* ZrNi6Al in P4/mmm: r²SCAN interband ε2 (3 eV) 16, interband ε2 (5 eV) 8.5
* Nb₃V₈Sn in P3m1, No. 156: r²SCAN interband ε2 (3 eV) 21, interband ε2 (5 eV) 12
* Y₂Cu₃Ga₄Al in P-4m2, No. 115: r²SCAN interband ε2 (3 eV) 12, interband ε2 (5 eV) 8.1
* MgPd2Al2 in P4/mbm: r²SCAN interband ε2 (0.5 eV) 46, interband ε2 (0.75 eV) 20, interband ε2 (1 eV) 19, interband ε2 (1.25 eV) 25, interband ε2 (1.5 eV) 28, interband ε2 (2 eV) 21
* YRh₆Ge₃Si in P-6m2, No. 187: r²SCAN interband ε2 (0.5 eV) 39, interband ε2 (0.75 eV) 38, interband ε2 (1 eV) 36, interband ε2 (1.25 eV) 29, interband ε2 (1.5 eV) 28, interband ε2 (2 eV) 21
* Sr₂Ag₂In in C2/c, No. 15: r²SCAN interband ε2 (3 eV) 3.8, interband ε2 (5 eV) 3.4
* infinite-layer LaNiO₂: r2SCAN+U interband ε2 (3 eV) 3.2, interband ε2 (5 eV) 3.8
* SrIr₃Si₂ in P6/mmm, No. 191: r²SCAN interband ε2 (3 eV) 7.3, interband ε2 (5 eV) 4.9
* Mo4GaSiC2 in P-6m2: r²SCAN interband ε2 (3 eV) 16, interband ε2 (5 eV) 12
* ScNi4Rh in F-43m: r²SCAN interband ε2 (0.5 eV) 92, interband ε2 (0.75 eV) 75, interband ε2 (1 eV) 56, interband ε2 (1.25 eV) 42, interband ε2 (1.5 eV) 35, interband ε2 (2 eV) 22
* Zr₅Pd in P4/mmm, No. 123: r²SCAN interband ε2 (0.5 eV) 88, interband ε2 (0.75 eV) 63, interband ε2 (1 eV) 46, interband ε2 (1.25 eV) 38, interband ε2 (1.5 eV) 26, interband ε2 (2 eV) 21
* BaZn2In2 in I4/mmm: r²SCAN interband ε2 (0.5 eV) 27, interband ε2 (0.75 eV) 21, interband ε2 (1 eV) 21, interband ε2 (1.25 eV) 21, interband ε2 (1.5 eV) 24, interband ε2 (2 eV) 16
* In₅SnBi in P4/mmm, No. 123: r²SCAN interband ε2 (0.5 eV) 145, interband ε2 (0.75 eV) 97, interband ε2 (1 eV) 78, interband ε2 (1.25 eV) 53, interband ε2 (1.5 eV) 36, interband ε2 (2 eV) 18
* MgTa₂Pd₉ in I4/mmm, No. 139: r²SCAN interband ε2 (3 eV) 27, interband ε2 (5 eV) 6.9
* Cu₃Co₃Se₈ in R-3m, No. 166: r²SCAN interband ε2 (3 eV) 9.6, interband ε2 (5 eV) 4.3
* Sr₂Pt₂Ag in Immm, No. 71: r²SCAN interband ε2 (3 eV) 8.7, interband ε2 (5 eV) 5.4
* MgAg2Zn in I-4m2: r²SCAN interband ε2 (3 eV) 5.9, interband ε2 (5 eV) 2.5
* Ba₃Au₄Sb₄ in C2/m, No. 12: r2SCAN+rVV10 interband ε2 (0.5 eV) 21, interband ε2 (0.75 eV) 15, interband ε2 (1 eV) 19, interband ε2 (1.25 eV) 19, interband ε2 (1.5 eV) 21, interband ε2 (2 eV) 16
* Sc₅AuAl₄ in P4/mmm, No. 123: r²SCAN interband ε2 (3 eV) 12, interband ε2 (5 eV) 6.4
* Co₄RhIr in F-43m, No. 216: r²SCAN interband ε2 (0.5 eV) 116, interband ε2 (0.75 eV) 51, interband ε2 (1 eV) 48, interband ε2 (1.25 eV) 42, interband ε2 (1.5 eV) 32, interband ε2 (2 eV) 21
* LaBe₃P₃ in Pnma, No. 62: r²SCAN interband ε2 (3 eV) 13, interband ε2 (5 eV) 13
* Ca₄CoSn₈ in Pmm2, No. 25: r²SCAN interband ε2 (3 eV) 11, interband ε2 (5 eV) 5.6
* SrMgCu in P-62m: r²SCAN interband ε2 (0.5 eV) 93, interband ε2 (0.75 eV) 47, interband ε2 (1 eV) 28, interband ε2 (1.25 eV) 20, interband ε2 (1.5 eV) 17, interband ε2 (2 eV) 8.2
* SrIn₂Al₂ in I4/mmm, No. 139: r²SCAN interband ε2 (3 eV) 20, interband ε2 (5 eV) 4.0
* La₅PtAg₂ in Pbam, No. 55: r²SCAN interband ε2 (0.5 eV) 72, interband ε2 (0.75 eV) 55, interband ε2 (1 eV) 46, interband ε2 (1.25 eV) 35, interband ε2 (1.5 eV) 26, interband ε2 (2 eV) 16
* Ti₂VIr in P4₂/mmc, No. 131: r²SCAN interband ε2 (3 eV) 14, interband ε2 (5 eV) 11
* La₃Ni₂Cu₂Si₄ in Immm, No. 71: r²SCAN interband ε2 (0.5 eV) 56, interband ε2 (0.75 eV) 35, interband ε2 (1 eV) 29, interband ε2 (1.25 eV) 20, interband ε2 (1.5 eV) 15, interband ε2 (2 eV) 12
* pyrite-type platinum dibismuthide in Pa-3, No. 205: r2SCAN+rVV10 interband ε2 (3 eV) 14, interband ε2 (5 eV) 6.6
* Ba₂SbAs₂ in P4/mbm, No. 127: r2SCAN+rVV10 interband ε2 (3 eV) 8.4, interband ε2 (5 eV) 6.3
* YPdAs₂ in P4/nmm, No. 129: r²SCAN interband ε2 (3 eV) 10, interband ε2 (5 eV) 6.2
* AuInGa4 in C2/m: r²SCAN interband ε2 (3 eV) 10, interband ε2 (5 eV) 2.4
* MgIn₂Ga₄ in Cmmm, No. 65: r²SCAN interband ε2 (0.5 eV) 143, interband ε2 (0.75 eV) 119, interband ε2 (1 eV) 87, interband ε2 (1.25 eV) 63, interband ε2 (1.5 eV) 44, interband ε2 (2 eV) 22